Compound, Space group, Method, Result
Ti₂TaIr, "P4₂/mmc, tetragonal", r2SCAN-L, calculated band gap 0.00 eV
CuGeSbTe, R3m, GGA-PBEsol, volume 26.7 Å^3/atom